Computed values

1. isolated slab with 8 metal-atom layers built from bulk P42/nmc HfO2 in the (101) orientation, Miller indices based on a 3.6 × 3.6 × 5.2 Å unit cell, relaxed in-plane lattice constants, areas taken before relaxation, unpassivated: r2SCAN+rVV10 (remark: not checked against measurements; the film left that phase as it relaxed, and what it became depends on the search) ECoN in cation layer 1 from the surface (mean of both sides) 6.4, ECoN in cation layer 2 from the surface (mean of both sides) 6.7, ECoN in cation layer 3 from the surface (mean of both sides) 6.6, ECoN in cation layer 4 from the surface (mean of both sides) 6.6
2. free-standing (011) slab of polar orthorhombic (Pca21) Hf0.5Zr0.5O2 with 12 cation layers, c-axis polarization, plane-by-plane Hf/Zr alternation, 1×2 surface supercell, 1 extra O²⁻ on the positive surface and as many missing from the negative surface per 75 Å²: r2SCAN+rVV10 (remark: not checked against measurements) effective co-ordination number of cation layer 1, counting inwards from the face with positive bound polarisation charge 5.2, effective co-ordination number of cation layer 2, counting inwards from the face with positive bound polarisation charge 6.7, effective co-ordination number of cation layer 3, counting inwards from the face with positive bound polarisation charge 6.9, effective co-ordination number of cation layer 4, counting inwards from the face with positive bound polarisation charge 6.8, effective co-ordination number of cation layer 5, counting inwards from the face with positive bound polarisation charge 6.8, effective co-ordination number of cation layer 6, counting inwards from the face with positive bound polarisation charge 6.8
3. unsupported 8-cation-layer ZrO2 (111) slab cleaved from the monoclinic P21/c phase, after adsorption of 4 H2O per 49 Å² on each of the two surfaces: r2SCAN+rVV10 (remark: not checked against measurements) ECoN in cation layer 1 from the surface (mean of both sides) 6.7, ECoN in cation layer 2 from the surface (mean of both sides) 6.7, ECoN in cation layer 3 from the surface (mean of both sides) 6.7, ECoN in cation layer 4 from the surface (mean of both sides) 6.7